Simulation summary

r2SCAN+U run on Lu7BiMo4O24 (P1) finished: calculated E_g (direct) = 2.41 eV